Q: What does HLE17 give for lanthanum hafnium zirconium oxide (La₂HfZrO₇) [Cm] (under an applied pressure of 15 GPa)?
A: The calculated band gap is 2.9 eV.

Q: What does HSE06 give for In₃P₂Sb [I4̄m2] (under an applied pressure of 3 GPa)?
A: The calculated band gap is 0.9 eV.